Simulation summary

Task: estimate the r²SCAN+rVV10 result for one Ar atom in ZrSiO4 glass (remark: not checked against measurements; a learned potential made the glass).
Answer: barrier to permeation (highest point of the easiest path through the glass, relative to the free gas, median over 5 cells) 2.58 eV, barrier to permeation with zero-point energy (highest point of the easiest path through the glass, relative to the free gas, median over 5 cells) 2.61 eV, barrier to diffusion (highest point of the easiest path through the glass, relative to the lowest site, median over 5 cells) 2.33 eV and barrier to diffusion with zero-point energy (highest point of the easiest path through the glass, relative to the lowest site, median over 5 cells) 2.33 eV